Ge2STe (space group Pmc21), Ga substituting for Ge (next to 1 S), 1 in 16 | r2SCAN+rVV10 | lattice parameter along the a axis 3.869 angstrom | lattice parameter b 4.540 angstrom | c-axis length 11.22 angstrom | average distance from the dopant atom to the nearest neighboring atom 2.362 angstrom | ΔV/V (per-atom volumes) -0.756 %
Hg₂Zn₃S₄Te (space group Cm) | r2SCAN meta-GGA | lattice parameter along the a axis 7.012 angstrom | lattice parameter b 4.072 angstrom | c-axis length 16.89 angstrom | mass density 5.930 g cm⁻³ | mean NN distance 2.431 angstrom | average distance between S and its 4 nearest neighbours 2.477 angstrom
CdS (space group Pmmn) | r2SCAN meta-GGA | lattice parameter along the a axis 4.187 angstrom | lattice parameter b 12.89 angstrom | c-axis length 6.162 angstrom
Hf₃Ti₂Ge₃ (space group P6₃/mcm), substitutional Bi impurity at the Ge site (Bi_Ge), substitution level 1/12 | r2SCAN meta-GGA | lattice parameter along the a axis 7.853 angstrom | c-axis length 5.361 angstrom | average nearest-neighbor distance at the 11-coordinate dopant site 2.930 angstrom | ΔV/V (per-atom volumes) 1.885 %
TaSnS4 (space group P21/m), Nb substituting for Ta, 1 in 4 | r2SCAN+D3(BJ) | lattice parameter along the a axis 5.858 angstrom | lattice parameter b 3.517 angstrom | c-axis length 12.44 angstrom | average nearest-neighbor distance at the 6-coordinate dopant site 2.508 angstrom | ΔV/V (per-atom volumes) 0.063 %
Y₂Cu₂Ga (space group Immm) | r2SCAN meta-GGA | lattice parameter along the a axis 4.183 angstrom | lattice parameter b 5.452 angstrom | c-axis length 8.574 angstrom | mass density 6.362 g cm⁻³ | mean NN distance 2.706 angstrom | minimum nearest-neighbour distance 2.526 angstrom
Mn₃AlTe₆ (space group P1), substitutional P impurity at the Te site (P_Te) (next to 5 Mn), substitution level 1/18 | DFT (PBEsol) | lattice parameter along the a axis 3.873 angstrom | lattice parameter b 6.760 angstrom | c-axis length 9.644 angstrom | average nearest-neighbor distance at the 5-coordinate dopant site 2.383 angstrom | ΔV/V (per-atom volumes) -3.339 %
Ba₂La₂ZnW₂O₁₂ (space group R-3), substitutional Nb impurity at the W site (Nb_W), substitution level 1/4 | r2SCAN meta-GGA | lattice parameter along the a axis 5.704 angstrom | c-axis length 27.51 angstrom | average nearest-neighbor distance at the 6-coordinate dopant site 2.000 angstrom | ΔV/V (per-atom volumes) 0.378 %
CuAlSnSe4 (space group Imma) | r2SCAN meta-GGA | lattice parameter along the a axis 7.567 angstrom | lattice parameter b 7.687 angstrom | c-axis length 10.74 angstrom
Ta₂Si (space group I4/mcm) | r2SCAN meta-GGA | lattice parameter along the a axis 6.171 angstrom | c-axis length 5.045 angstrom; vs measured: a = 6.157 Å (tetragonal)
Ag3Al4 (space group R3) | r2SCAN meta-GGA | lattice parameter along the a axis 7.484 angstrom | c-axis length 7.122 angstrom
In₂Ga₂PAs₃ (space group Pm) | r2SCAN meta-GGA | lattice parameter along the a axis 5.826 angstrom | lattice parameter b 4.108 angstrom | c-axis length 8.279 angstrom